DFT results

## tetragonal TiCu$_{2}$Al (P4mm, #99), Ti-site Hf (Hf$_\text{Ti}$) (site 2 of 3), 1 out of 12
PET-MAD-S 1.6 (machine-learned potential) results
substitution energy E$_{sub}$: 0.16 eV

## hexagonal Sc$_{2}$AsTe(11$\bar{2}$0) slab (P6$_{3}$/mmc, #194), 3.9 Å thick
DFT-PBEsol results
electronic density of states near the Fermi level (within about 0.4 eV): 0.717 states/eV per atom

## tetragonal EuCoGe$_{3}$ (I4mm, #107), Ge-site Al (Al$_\text{Ge}$) (6-fold site), 1 out of 15
DFT-HSE06 results
electronic density of states near the Fermi level (within about 0.4 eV): 0.372 states/eV per atom
near-E$_{F}$ spin polarization: 19.35 %
total spin moment per cell: 33.71 Bohr magnetons
largest on-site spin moment: 6.881 Bohr magnetons

## thulium, slab cut parallel to the (001) plane, thickness ≈ 8 Å, Y substituted for the outermost Tm
DFT-PBEsol results
computed band gap E$_{g}$: 0.00 eV

## monoclinic InPS$_{2}$Se$_{2}$(100) slab (C2, #5), 14.7 Å thick
DFT-HSE06 results
computed band gap E$_{g}$: 2.52 eV

## monoclinic iridium diphosphide (P2$_{1}$/c, #14)
GW (G0W0 from r2SCAN) results
computed band gap E$_{g}$: 1.32 eV
experiment: optical gap 1.1 eV (arsenopyrite, single crystal, 295 K, contains 0.24 wt% Sn and 0.006 wt% Cu, optical absorption)

## monoclinic ordered GeS$_{0.5}$Se$_{0.5}$ (P2$_{1}$/c, #14), isolated sheet, layer number N = 1
TASK results
E$_{vac}$ − E$_{CBM}$: 2.69 eV

## ScPdSi, (11-20) film, about 11 Å thick (on the ordered crystal's own axes), with Au for the outermost Pd
DFT-HSE06 results
computed band gap E$_{g}$: 0.00 eV